We ran HSE06 on SrPd2Si2 in I4/mmm and found that its calculated bandgap is 0.00 eV.
We ran r2SCAN+rVV10 on Y substituting for Sb in SnSb2Te4 in R-3m (12.5% Y) and found that its unit cell dimension a is 4.340 Å, its c is 42.31 Å, its mean dopant-site bond length (CN = 6) is 3.086 Å and its relative variation of the volume per atom is 0.970 %.
We ran PBEsol on Li3PS2O2 in Fmm2 (remark: doubtful: the cell and its end members may not have kept one structure) and found that its excess enthalpy over a mechanical mixture of I-42m Li3PO4 and I-42m Li3PS4 is 75.15 meV atom⁻¹.
We ran HSE06 on the Ni2WTi3 (110) surface in P4/mmm (6.6 Å slab) and found that its calculated bandgap is 0.00 eV.
We ran PBEsol on the Zn4CdTe5 (100) surface in I-4 (19.4 Å slab) and found that its VBM depth below vacuum is 5.25 eV.
When RbReO4 in I41/a is calculated with HSE06, the calculated maximum gap around the Fermi energy is 6.001 eV and the calculated energy gap between occupied and unoccupied states is 6.001 eV.
When a neutral Pd vacancy (next to 1 Al, 2 In and 9 Pd) in Pd8InAl2 in P-1 (33-atom cell, from the pure elements) is calculated with PET-MAD-S 1.6 (machine-learned potential), the formation energy is 1.43 eV.
We ran PET-OMat-S (machine-learned potential) on a neutral Ba vacancy in BaY3Ru in P63/mmc (30-atom cell, from the pure elements) and found that its formation energy is 1.18 eV.
When substitutional Sn on the P site in In2SrP2 in R-3m (1/14 substitution) is calculated with PBEsol (remark: doubtful), the substitution energy E_sub is 1.40 eV.
We ran EV93 on substitutional In on the Zn site (site 3 of 3) in Zn3S2Se in Cmc2_1 (x_In = 8.33%) (remark: doubtful) and found that its net magnetic moment of the simulation cell (spin only) is 0.330 Bohr magnetons and its maximum local spin moment is 0.107 Bohr magnetons.
We ran HSE06 on substitutional Sn on the Ga site (next to 8 Ga, 2 Mg and 2 Zn) in Ga6ZnMg in P4/mmm (1/24 substitution) (remark: doubtful) and found that its substitution energy E_sub is 0.31 eV.
When the PdBaO3 (100) surface in C2/m (4.9 Å slab) is calculated with HSE06, the calculated bandgap is 2.90 eV.